Crystal; Functional; Remark; Result
Sr on In2AsP(001); r2SCAN with HSE06 band edges; "this method failed a lab check: a barrier's change between two contacts on one III–V crystal; this method failed a lab check: a barrier's change between two nitrides or other such compounds on Si or Ge"; "Φ_Bn -0.58 eV; Φ_Bp 1.34 eV"
largely disordered AgPb/a-HfO2 stack, interfacial oxygen 4.5 nm⁻²; DFT (r2SCAN); "a learned potential made the glass; this method failed its lab check"; EWF 4.904 eV